Simulation summary

Task: estimate the DD-r²SCAN result for nitrogen-site carbon paired with a vacancy on the aluminum sublattice in 2H-AlN (net spin 1 μB at charge +1 and 0 μB at charge 0, in a metastable form at charge +1) (remark: it has rearranged away from the named sites; one charge is never the lowest (negative U); the same atoms are lower as another defect; such values missed their lab check).
Answer: energy released on relaxing charge state +1 from the equilibrium geometry of charge state 0 to its own 0.91 eV, Huang–Rhys factor on the q = +1 potential energy surface, starting from the q = 0 structure 18, effective phonon energy at charge +1, +1/0 configuration coordinate 45 meV, energy released on relaxing charge state 0 from the equilibrium geometry of charge state +1 to its own 1.05 eV, Huang–Rhys factor on the q = 0 potential energy surface, starting from the q = +1 structure 19 and effective phonon energy at charge 0, +1/0 configuration coordinate 50 meV

Q: What does harmonic transition-state theory on optB88-vdW//rev-vdW-DF2 give for Ir(Me-amd)(CO)<sub>2</sub>* -> Ir(CH<sub>3</sub>NC(CH<sub>3</sub>)NCH<sub>2</sub>)(CO)<sub>2</sub>* + H* on Ir(111) with 7.4×10¹⁴ Si cm⁻² preadsorbed (1.61 nm² cell, Me-amd: N,N'-dimethylacetamidinate) (remark: the same calculation in rev-vdW-DF2 missed its lab check on clean surfaces' barriers; the surface itself rearranges; may be too fast, as any rise to the separated fragments isn't counted)?
A: The decadic logarithm of the forward rate coefficient in s⁻¹ at 200 °C is 2.2, the decadic logarithm of the forward rate coefficient in s⁻¹ at 300 °C is 4.1, the decadic logarithm of the forward rate coefficient in s⁻¹ at 400 °C is 5.4 and the log10 of the fraction of gas-phase collisions with the surface that lead to reaction at 300 °C is 0.0.

Task: estimate the RPBE//r²SCAN+rVV10 result for the etch step (*O)2Si(OH)2 + H2O(g) + H2O(g) → (*O)Si(OH)3 + *OH + H2O(g) (H2O breaking the Si-O back bond, with a second H2O as the proton's relay; once the site has reacted with 1 H2O) on low quartz SiO<sub>2</sub>(10-10) with 7.6 vicinal silanols per square nanometre (1.31 nm² cell) (remark: r2SCAN+rVV10 missed its lab check on barriers; a higher saddle may lie on the way).
Answer: reaction barrier measured from the adsorbed initial state 1.88 eV, E(TS) − E(separated reactants) 1.29 eV and reverse activation barrier with respect to the adsorbed final state 0.74 eV

Q: What does r2SCAN meta-GGA give for a tantalum interstitial in alpha-GaN (net spin 1 μB at charge +2 and 0 μB at charge +1, in a metastable form at charge +2) (remark: the same atoms are lower as another defect; other motions may carry the capture; the carrier changes its orbital on the way; such barriers missed their lab check, and real ones can be far lower)?
A: The hole capture barrier from Marcus theory (initial charge state +1) is 0.17 eV.

Task: estimate the RPBE result for chlorine diffusion in the Rh lattice (remark: the same calculation in r2SCAN missed its lab check).
Answer: migration energy of the Cl–vacancy pair on Rh sites 2.13 eV and migration barrier of the Cl interstitial or interstitialcy 1.23 eV

Task: estimate the LAK on r²SCAN geometries result for an O atom (bonded to 2 Ga and 1 Zn at 1.85 to 2.00 Å) in amorphous In-Ga-Zn oxide (In:Ga:Zn = 1:1:2) (defect-free, quenched sample 8) (remark: such values missed their lab check; a learned potential made the glass).
Answer: C_Q(¹⁷O) 4.34 MHz

Task: estimate the LAK on r²SCAN geometries result for an In atom (bonded to 5 O at 2.09 to 2.24 Å) in a-In–Ga–Zn–O with cation ratio In:Ga:Zn = 2:1:3 (defect-free, quenched sample 7) (remark: such values missed their lab check, which had only other elements; a learned potential made the glass).
Answer: ¹¹⁵In quadrupolar coupling constant C_Q 283 MHz

Task: estimate the GGA-PBEsol result for diffusion of the pair of substitutional Cu and a vacancy on Ni sites along the coincidence interface of NiAl(110) with Si-terminated 3C-SiC(111) (matched at 10:14 surface cells, rotated by 10.9°, SiC strained by 1.4% and -0.6%) (remark: the same calculation in r2SCAN missed its lab check; an idealized interface; a path might leave an antisite behind).
Answer: migration barrier E<sub>m</sub>, [1-10] direction 2.82 eV, lowest-direction migration energy relative to bulk 0.16 eV and migration barrier in the easiest direction minus the bulk's, plus the segregation energy -0.19 eV

Task: estimate the RPBE on rescaled r²SCAN geometries result for a free-standing 0.77 nm diameter [110] nanowire of Os2Al3 [I4/mmm] (15 atoms per repeat, as Al9Os6, 300 K, current along the wire) (remark: not checked against measurements).
Answer: ballistic conductance G<sub>b</sub> 5.07 G₀, area-normalized ballistic conductance 0.822 ×10¹⁵ S/m², specific ballistic conductance (G/A) divided by its bulk value 1.48, conductivity relative to bulk at the same constant relaxation time 0.965 and percentage of ballistic conductance carried by majority-spin electrons 49 %

Q: What does r²SCAN+rVV10 give for an unsupported (100) nanosheet comprising 6 cationic layers of orthorhombic Pca21-HfO<sub>2</sub> (polar axis c, 1×2 cell, bare, doped with 1 Nb for Hf and 1 N for O per 51 Å² cell, dopants in the outermost cation layer) (remark: not checked against measurements; the doped film is only metastable)?
A: The minimum Nb–N distance is 1.89 angstrom and the mean change of the bond vectors well away from the dopants is 0.01 angstrom.

Q: What does LAK on r²SCAN geometries give for an In atom (bonded to 5 O; 3.53 Å from the defect) at interstitial H (charge -1; as H on metal; nearest metals In at 1.9 Å, In at 2.0 Å, Ga at 3.2 Å, Ga at 3.2 Å and In at 3.5 Å) in amorphous indium gallium oxide with an atomic In:Ga ratio of 1:2 (remark: such values missed their lab check, which had only other elements; a learned potential made the glass; usually not the lowest form at this charge; includes a lasting rearrangement of the glass; the sign means little, as η is near 1)?
A: The ¹¹⁵In quadrupolar coupling constant C_Q is -281 MHz.

Q: What does HSE06 hybrid DFT give for zinc-site copper in zinc-blende ZnSe (in its lowest form at each charge) (remark: not checked against measurements)?
A: The ΔE<sub>f</sub> (q = -1, E<sub>F</sub> = E<sub>VBM</sub>) at a hydrostatic volume change ΔV/V<sub>0</sub> = -1.5% is -28 meV, the ΔE<sub>f</sub> (q = -1, E<sub>F</sub> = E<sub>VBM</sub>) at a hydrostatic volume change ΔV/V<sub>0</sub> = +1.5% is 25 meV, the E<sub>f</sub>(ε) − E<sub>f</sub>(0) for charge state q = -1 with E<sub>F</sub> at the VBM, biaxial strain ε = -2% in the (001) plane, most favorable orientation is -93 meV, the E<sub>f</sub>(ε) − E<sub>f</sub>(0) for charge state q = -1 with E<sub>F</sub> at the VBM, biaxial strain ε = +2% in the (001) plane, most favorable orientation is -72 meV, the ΔE<sub>form</sub> (-1% strain, uniaxial stress ∥ [110], q = -1, E<sub>F</sub> at VBM, most stable orientation) is -53 meV and the ΔE<sub>form</sub> (+1% strain, uniaxial stress ∥ [110], q = -1, E<sub>F</sub> at VBM, most stable orientation) is -19 meV.

Q: What does r²SCAN+rVV10 give for a bilayer of MoSiGeN4 (N-Si-N-Mo-N-Ge-N from the bottom) on WSi2N4 in AbBcBbA BcCaCcB stacking (sites lettered from the bottom, anions in capitals, strained to a common lattice) (remark: not checked against measurements)?
A: The distance from the top atomic plane of the lower layer to the bottom atomic plane of the upper layer is 2.988 angstrom, the out-of-plane potential difference (top minus bottom, in vacuum) is -434.0 mV, the interlayer shear mode (SM) frequency for rigid layers is 16.7 cm-1, the rigid-layer LBM frequency is 29.9 cm-1 and the interlayer charge transfer (electrons moved from the lower to the upper layer) is -2.94 ×10¹² cm⁻².

Task: estimate the rev-vdW-DF2 result for Ru(C2H5)Cp(CO)2* → Ru(CH3CH)Cp(CO)2* + H* on Ru(0001) with 5.0 co-adsorbed C<sub>2</sub>H<sub>5</sub> per nm² (1.59 nm² cell) (remark: this method missed its lab check on clean surfaces' barriers; the layer rearranges into a higher form than its reference, and a lower one may exist; the search may have missed a lower arrangement of the layer).
Answer: activation energy from the adsorbed reactant 0.59 eV

Q: What does r²SCAN + T-matrix and Boltzmann transport give for Hf on Al's site in AlSb [F-43m] (charge +1, no free-carrier scattering, 1e20 defects/cm³) (remark: this method missed its lab check on dopants that give free carriers; the defect's scattering is probably a little low)?
A: The κ<sub>L</sub> (300 K, boundary MFP 20 nm) is 4.22 W m⁻¹ K⁻¹, the κ<sub>L</sub> (300 K, boundary MFP 100 nm) is 8.17 W m⁻¹ K⁻¹ and the κ<sub>L</sub> (300 K, boundary MFP 1000 nm) is 13.3 W m⁻¹ K⁻¹.

Task: estimate the r²SCAN+rVV10 on rev-vdW-DF2 geometries result for an ordered monolayer of the thiol C18H38S (R-SH → RS* + H*, R = octadecyl, H* on a surface anion) on bare RuO2(110) (2.55 molecules per nm², 1 per cell) (remark: this kind of calculation missed its lab check; r2SCAN+rVV10's magnetism here may be an artefact; such changes were mostly too negative; without spin, though the layer may be magnetic).
Answer: change in work function after coating (Δφ) -0.67 eV

Q: What does r²SCAN ΔSCF on r²SCAN+rVV10 geometries give for a surface O atom (bonded to H and Zn; accepting 2 H bonds from O; 0.6 Å above the adsorbate-free surface's top heavy atom) beside intact adsorbed H2O on hydroxylated w-ZnO(0001) with a bridging OH coverage of 5.6 nm⁻² (coverage 0.92 per nm²) (remark: the slab has an unscreened polarization field; the slab's own field lowers the top's lines by roughly 0.2 eV against the substrate's; a bond of the surface opens)?
A: The E<sub>B</sub>(O 1s) (adsorbate-free surface E<sub>vac</sub> = 0, calibrated to one experimental line) is 534.23 eV, the oxygen 1s core-electron binding energy shift (ΔCEBE) from the same level in the substrate is 0.96 eV and the initial-state contribution to the O 1s core-level shift relative to the substrate peak is -0.39 eV.

Task: estimate the PBEsol ΔSCF on r²SCAN+rVV10 geometries result for a surface Ga atom (bonded to 3 As, and to C of the adsorbate; 0.3 Å below the adsorbate-free surface's top heavy atom) beside intact adsorbed hexafluorobutadiene on pristine GaAs(110) (coverage 0.74 per nm²) (remark: its lab check passed, but had no case like this; its calibration, in a metal, may not carry over).
Answer: E<sub>B</sub>(Ga 2p3/2) (adsorbate-free surface E<sub>vac</sub> = 0, calibrated to one experimental line) 1121.53 eV

Task: estimate the DD-PBE0 on HSE06 geometries result for oxygen-site carbon paired with hafnium-site strontium in monoclinic HfO<sub>2</sub> [P2<sub>1</sub>/c] (charge -1, spin 1/2, on the O site with 3 Hf at a mean 2.08 Å, about C1 symmetry, nucleus: O with 3 Hf at 2.04 to 2.15 Å, 2.71 Å from the atom with the most spin) (remark: the sign means little, as η is near 1).
Answer: ¹⁷O quadrupole coupling constant 0.71 MHz

Task: estimate the PBE0-D3(BJ)//ωB97X-D3(BJ) result for the gas-phase ligand exchange Ga(CH3)3 + Si(CH3)3(N(CH3)2) → Ga(N(CH3)2)(CH3)2 + Si(CH3)4 (remark: not checked against measurements).
Answer: ΔH<sub>rxn</sub> at 298 K -12.5 kJ/mol

Task: estimate the r²SCAN+rVV10 result for a tetragonal KNbO<sub>3</sub>(001) film (space group P4mm) between two short-circuited SrO-terminated SrNbO<sub>3</sub>(001) electrodes (17 cation planes thick, ending in NbO2, cubic perovskite SrNbO3 strained to fit the film, started as one domain, polarity named as it started, at the interface that the polarization points away from) (remark: not checked against measurements; the film split into two opposed domains, so its polarization and field are only means).
Answer: areal number density of film Nb to electrode Sr contacts 25.4 per nm², shortest distance from a film niobium atom to an electrode strontium atom 3.45 angstrom, mean separation of film Nb and electrode Sr atoms in contact across the interface 3.45 angstrom, areal number density of film K to electrode Sr contacts 6.3 per nm², shortest distance from a film potassium atom to an electrode strontium atom 4.06 angstrom and mean separation of film K and electrode Sr atoms in contact across the interface 4.06 angstrom

Task: estimate the harmonic transition-state theory on r²SCAN+rVV10//rev-vdW-DF2 result for I transfer from adsorbed SiFI<sub>2</sub> to the Ni/Si-terminated NiSi(010) surface (unit cell with b < a < c) to give SiFI* and I* (remark: the same calculation in rev-vdW-DF2 missed its lab check on barriers).
Answer: decadic logarithm of the forward rate coefficient in s⁻¹ at 200 °C 10.9, decadic logarithm of the forward rate coefficient in s⁻¹ at 300 °C 11.1, decadic logarithm of the forward rate coefficient in s⁻¹ at 400 °C 11.2 and log10 of the reverse rate constant in s⁻¹ at 300 °C, per site at unit coverages 2.3

Task: estimate the r²SCAN ΔSCF result for an O atom (of a hydroxyl; neighbours Ga at 1.89 Å (which has 5 O), In at 2.10 Å (6 O), Zn at 2.27 Å (5 O); H at 0.990 Å; 0.99 Å from the defect) at interstitial H (charge +1; as a hydroxyl; nearest metals Ga at 2.4 Å, Ga at 2.5 Å, Ga at 2.6 Å, In at 2.8 Å and Zn at 2.8 Å) in a-In–Ga–Zn–O with cation ratio In:Ga:Zn = 2:3:1 (remark: a learned potential made the glass; without the cell's charged background, about 0.2 eV higher per unit of positive charge).
Answer: O 1s binding energy relative to the average for oxygen in the defect-free film 1.21 eV

Task: estimate the LAK on r²SCAN geometries result for an In atom (bonded to 6 O; 3.51 Å from the defect) at interstitial H (charge -1; as a hydroxyl; nearest metals In at 2.5 Å, In at 2.5 Å, In at 2.6 Å, In at 2.8 Å and In at 3.2 Å) in amorphous In-Ga oxide (In:Ga = 3:1) (remark: such values missed their lab check, which had only other elements; a learned potential made the glass; metals trap two of the electrons, and in HSE06 such forms are almost never as stable as charge +1; includes a lasting rearrangement of the glass; the sign means little, as η is near 1).
Answer: ¹¹⁵In quadrupolar coupling constant C_Q 149 MHz